HSE06 on r²SCAN geometries gives an O atom (bonded to 2 In, 1 Ga and 1 Zn at 1.88 to 2.25 Å) in low-density a-InGaZnO$_{4}$ (ρ = 4.75 g/cm³) (defect-free, quenched sample 7) (remark: such values missed their lab check; a learned potential made the glass) a C_Q (e²qQ/h) of ¹⁷O of -2.10 MHz.

r²SCAN+rVV10 gives a surface O atom (bonded to Si, and to Hf of the adsorbate; 0.2 Å above the adsorbate-free surface's top heavy atom) beside the adsorbed product of the step O-Hf(MeCp)2(OMe)* + H → O-Hf(MeCp)2* + MeOH (earlier: Hf(MeCp)2Me(OMe) binds at O-H and loses Me as CH4) on α-cristobalite SiO2(101) with 4.9 single silanols per nm² (coverage 0.61 per nm²) (remark: the product may have lower forms) a bond length d(O-Si) of 1.59 Å and an O–Hf(ads) bond length of 2.02 Å.

rev-vdW-DF2 predicts that the reaction Ru(EtCp)(dmpd)(g) + 19 O2(g) → Ru(s) + 14 CO2(g) + 10 H2O(g) (dmpd: 2,4-dimethylpentadienyl) (remark: this method missed its lab check, putting depositions too far uphill) has a ΔE$_{elec}$ of reaction of -78.53 eV, a ΔG$_{rxn}$ (200 °C, each gas at 1 bar) of -80.50 eV, a ΔG$_{rxn}$ (300 °C, each gas at 1 bar) of -81.00 eV and a ΔG$_{rxn}$ (400 °C, each gas at 1 bar) of -81.51 eV.

DFT-r2SCAN gives titanium at an interstitial site in orthorhombic HfO$_{2}$ in Pca2$_{1}$ (in the lowest form on its migration path) (remark: depends on the cell's size; not checked against measurements) a charge-state +2 relaxation volume, Fermi level pinned to the valence band edge of 17.8 Å^3 and a ΔV$_{rel}$ (q = +2, E$_{F}$ = E$_{C}$) of 21.3 Å^3.